DFT results

compound & method & net energy change on hopping [eV] \\
\hline
H diffusion (q = +1) via O-Si⁴⁺-O around site 16 in thick SiO2/Si(001) interface model D (Si-O-Si bond angles of 131° and 139°) & r2SCAN (VASP, on a learned potential's structure) & 0.460 \\
Si(0)-Si(III)-O hop of C at the interface of (110) silicon with SiO2 (structural model H, entry 38, 2.33 Å Si-Si bond, 137° Si-O-Si angle) & HSE06 (VASP, on relaxed structures, arrangements: 3, mesh: 1, relaxer: hse06) & 4.08 \\
Ge hop across Si-O-Si unit no. 9 (129°), along Si(IV)-S-Si(IV) formed by S-for-O substitution, in SiO2 glass (model B, strain -3.9%, total charge +1) & HSE06 (CP2K, on relaxed structures, arrangements: 3) & 0.150 \\
B hopping along Si⁰-Si²⁺-O at a Si(110)/SiO2 interface, model E (entry 30: Si-Si 2.35 Å, Si-O-Si 138°) with charge +1 & HSE06 (VASP, on a learned potential's structure, mesh: 2) & -1.73 \\
elementary boron diffusion step via Se–Si⁴⁺–O around site 27 in model B of the Si(001)–SiO2 boundary (substitutional Se at one O position, 153° and 144° Si–O–Si angles) & r2SCAN (VASP, relaxed, repeats: 2x1x1, spin orbit: False) & 1.16 \\
O hopping along Si⁰-Si³⁺-O at a Si(111)/SiO2 interface, model E (entry 30: Si-Si 2.35 Å, Si-O-Si 131°) at -1.5% strain with charge +1 & HSE06 & 6.35 \\
antimony diffusing via Si⁰–Si³⁺–O at the SiO2/Si(001) interface (model A, entry 5, Si–Si bond length 2.33 Å, Si–O–Si bond angle 131°) & HSE06 (CP2K, on relaxed structures) & 1.54 \\
Li migration along the Si⁰–Si²⁺–O path at the Si(001)/SiO2 interface under +6.0% strain (model A, entry 10, Si–Si distance 2.37 Å, Si–O–Si angle 138°) & HSE06 (CP2K, on relaxed structures, mesh: 1) & -0.600 \\